Calculated properties

aqueous redox couple [TiF(OH)$_{4}$]⁻/[TiF(OH)$_{3}$(H$_{2}$O)$_{2}$]⁻, written as [TiF(OH)$_{4}$]⁻ + H$_{2}$O + H⁺ + e⁻ ⇌ [TiF(OH)$_{3}$(H$_{2}$O)$_{2}$]⁻ by ωB97M-V/C-PCM//B3LYP-D4 with no outer waters (remark: the same calculation in ωB97M-V/SMD missed its lab check) → standard reduction potential vs. SHE -0.68 V
aqueous [Mn(C$_{2}$HO$_{4}$)(H$_{2}$O)$_{4}$]⁺ ion, octahedral, sextet, ligand bound by 2 carboxyl O, protonated at carboxyl O; ligand, in any protonation state: oxalate by B3LYP-D4/C-PCM with no outer waters → O–H bond length for the most positively charged H 0.983 Å, zero-point energy correction 350.0 kJ mol⁻¹, co-ordination number of the manganese centre 6
a 4-layer stack of MoSi2N4 in AbBcBbA BcCaCcB CaAbAaC BcCaCcB stacking, sites lettered from the bottom, anions in capitals by DFT-LDA (remark: not checked against measurements) → difference in mean electrostatic potential at the atomic sites (layer 2 minus layer 1, counted from the bottom) 136.8 mV, difference in mean electrostatic potential at the atomic sites (layer 3 minus layer 2, counted from the bottom) 132.8 mV, difference in mean electrostatic potential at the atomic sites (layer 4 minus layer 3, counted from the bottom) -133.2 mV
a shorted capacitor of polar (Pca21) Hf0.5Zr0.5O2 (111) between Rh(111) electrodes, 6 cation planes thick, ordered alloy, fcc Rh strained to fit the film, abrupt single-domain model, polarization counted from cubic fluorite, with 1/2 N added for each outermost cation at its top interface, polarized toward the top interface by PBEsol on r2SCAN+rVV10 geometries (remark: not checked against measurements) → through-thickness electric field in the film (positive along P, negative against it) 1.4 MV/cm
non-crystalline In-Ga oxide of metal composition In:Ga = 3:1, In atom (bonded to 5 O and 1 H; to 6 O without the defect; 2.34 Å from the defect) at an O vacancy holding one H (charge -1; as H on metal; the missing O was bonded to 4 In; nearest metals In at 2.0 Å, In at 2.3 Å, In at 2.3 Å, In at 2.3 Å and In at 3.6 Å) by DFT (r2SCAN) (remark: such values missed their lab check, which had only other elements; a learned potential made the glass; it may ionize in a larger cell; metals trap two of the electrons, and in HSE06 such forms are almost never as stable as charge +1) → ¹¹⁵In NQCC (C_Q) 197 MHz, quadrupolar asymmetry parameter η$_{Q}$ 0.85
Rh(C2H4)2Cp adsorbed on Rh(111) precovered with 7.6 CO per nm², surface cell area 1.57 nm² by rev-vdW-DF2 → minimum bond length from adsorbed-species carbon to surface rhodium 2.16 Å, maximum Rh-C bond length within the adsorbate 2.40 Å, maximum C–C bond distance in the adsorbate 1.49 Å
intact Si–O bond close to the interface of SiO$_{2}$ on Si$_{0.5}$Ge$_{0.5}$(001) strained to the Si lattice, 0.8 Å into the amorphous SiO2 from interface 1, total charge 0, reaction: Si-O + HF → Si-F + H-O by DFT (r2SCAN) (remark: one path at one site in one model; an end point may not be fully relaxed; only H's modes are counted, with one too many at the saddle; not checked against measurements) → zero-point energy correction to the forward activation energy, with hydrogen -0.062 eV, ZPE correction to E$_{a}$,fwd with D in place of H -0.044 eV, ZPE correction to the reverse activation energy (H) -0.082 eV, zero-point contribution to the barrier of the back reaction with deuterium -0.058 eV, zero-point energy of the products minus that of the reactants, with hydrogen 0.020 eV, ZPE correction to the reaction energy (D) 0.014 eV
reaction Mo(C6H6)* → Mo(cyclo[CCHCHCHCHCH])* + H* on Mo(321) by rev-vdW-DF2 (remark: the barrier may be too low, as DFT didn't follow the whole path) → breaking C-H bond distance at the TS 1.72 Å, magnitude of the TS imaginary frequency with the slab atoms held fixed 764 cm^-1, transition-state net Bader charge of the adsorbate -1.07 e, ΔE$_{ZPE}$‡ for the forward reaction -0.14 eV
homogeneous gas-phase protolytic reaction between Ti(OH)$_{2}$I$_{2}$ and H$_{2}$O producing Ti(OH)$_{3}$I and HI by transition-state theory with Eckart tunneling on ωB97M-V//ωB97X-D3(BJ) (remark: this method missed its lab check on rates) → log10 of the per-collision reaction probability at 100 °C in the high-pressure limit -6.9, log10 of the per-collision reaction probability at 200 °C in the high-pressure limit -6.4, log10 of the per-collision reaction probability at 300 °C in the high-pressure limit -6.1, log10 of the per-collision reaction probability at 400 °C in the high-pressure limit -5.8
the aqueous cleavage of the Ge-Ge bond of Ge(GeH3)(OH)2-GeH3 (a cluster model of germanium) by HF, 2 further explicit waters, etchant at 1 mol/L, direct path with no adduct by ωB97M-V/SMD//B3LYP-D4 (remark: this method missed its lab check) → G$_{rel}$ of the reactant complex (RC) at 25 °C, with the infinitely separated reactants set to zero 17.6 kJ mol⁻¹, ΔG‡(TS1) vs. separated reactants, Ge-F forms, Ge-Ge breaks, 2 H transfers, 25 °C 137.7 kJ mol⁻¹, Gibbs free energy of the intermediate (bond cleaved, new group on the central atom) relative to the separated reactants at 25 °C 126.7 kJ mol⁻¹, ΔG of the product complex vs. separated reactants (25 °C) -5.1 kJ mol⁻¹
α-cristobalite SiO2(101) with 4.9 single silanols per nm², gain peak (mostly the antisymmetric N-H stretch of NH2 bonded to Hf) in the infrared difference spectrum (after less before, reacting groups only, field normal to the surface, 20 cm-1 line width) of the step O-HfI3* + NH3 → O-HfI2(NH2)* + HI (earlier: HfI4 binds at O-H and loses I as HI), 1.6 nm² cell by r2SCAN+rVV10 (remark: not checked against measurements; the product may have lower forms) → increase in infrared intensity per cell (equivalent single line of the same height) 7.3 km/mol
trigonal Ni$_{2}$Al$_{3}$ in P$\bar{3}$m1, free-standing (10$\bar{1}$0) nanofilm (thickness 0.42 nm), 4 atomic planes, top and bottom surfaces terminated by aluminum by PBEsol on rescaled r2SCAN geometries (remark: this method missed its lab check on elements' work functions) → work function Φ 4.16 eV
Si(111), with one Cl on each top Si atom, surface Si atom (bonded to 3 Si, and to F of the adsorbate; 5.4 Å below the adsorbate-free surface's top heavy atom) beside reacted XeF2 (split into Xe (with no bond to the surface) and 2 × F (on Si)), coverage 0.87 per nm² by r2SCAN ΔSCF on r2SCAN+rVV10 geometries (remark: its lab check passed, but had no case like this; other products may be lower) → E$_{B}$(Si 2p3/2) (adsorbate-free surface E$_{vac}$ = 0, calibrated to one experimental line) 106.24 eV, ΔE$_{B}$(Si 2p3/2) relative to the substrate line 1.17 eV, initial-state component of the Si 2p3/2 binding energy shift with respect to the substrate line 0.83 eV, ΔBE_final(Si 2p3/2) vs. substrate peak 0.34 eV
bulk crystalline AlF$_{3}$ in R-3c, etch reaction AlF3(s) + CH3COOH(g) → AlF2(CH3COO)(g) + HF(g) by HSE06-D3(BJ)//r2SCAN+rVV10 (remark: only r2SCAN+rVV10 has a lab check's verdict) → ΔE$_{rxn}$ per atom removed (overall reaction) 2.64 eV
zincblende AlAs, arsenic vacancy defect, spin magnetic moments of 0 and 1 μB in charge states +3 and +2, respectively by DFT (r2SCAN) (remark: one charge is never the lowest (negative U); such energies were too low in their lab check) → vertical PL energy, conduction band electron captured by the defect at q = +3 1.23 eV, vertical optical ionization energy, hole to the valence band, initial charge state +3 0.58 eV
non-crystalline In-Ga oxide of metal composition In:Ga = 1:2, In atom (with a share of the trapped electrons; neighbours O at 2.19, 2.19, 2.27, 2.36 and 2.40 Å; nearest metal Ga at 2.74 Å; 2.23 Å from the defect) at an O vacancy holding one H (charge -1; as H on metal; the missing O was bonded to 1 In and 2 Ga; nearest metals Ga at 1.7 Å, Ga at 1.9 Å, In at 2.2 Å, In at 3.2 Å and Ga at 3.5 Å) by HSE06 on r2SCAN geometries (remark: such values missed their lab check, which had only other elements; a learned potential made the glass; the structure isn't a minimum in HSE06; metals trap two of the electrons, and in HSE06 such forms are almost never as stable as charge +1) → ¹¹⁵In NQCC (C_Q) -134 MHz, quadrupolar asymmetry parameter η$_{Q}$ 0.57